With r2SCAN+rVV10, we obtain for the band of the antisymmetric C-H stretch of CH3 bonded to Si (4 modes per cell) at the reacting site after the step O-H* + SiMe3(OMe) → O-SiMe2(OMe)* + CH4 on (101) surface of α-cristobalite SiO$_2$ with 4.9 Q³ silanols/nm² (cell area 1.6 nm²) (remark: not checked against measurements; the product may have lower forms) an infrared intensity (per cell, field normal to the surface) of 5.4 km/mol.